compound & method & formation energy [eV/atom] \\
\hline
layered perovskite Sr2RuO4 & PBE+D3 & -2.18 \\